With rev-vdW-DF2, we obtain for the (0 1 0) face of BeK2O2 (space group P2_1/c) (film thickness 11.5 Å) (remark: doubtful: it includes the strain energy of another functional's geometry) a surface formation energy of 0.6 J/m².
Calculations on Be substituting for Fe in Fe2O3 (space group R-3c) (25% Be) with DFT (PBEsol) yield a density of states within about 0.4 eV of the Fermi energy of 0.535 states/eV per atom, a spin polarization near the Fermi level of -73.78 %, a total magnetization of the cell of 4 Bohr magnetons and a highest spin magnetic moment among all atomic sites of 1.381 Bohr magnetons.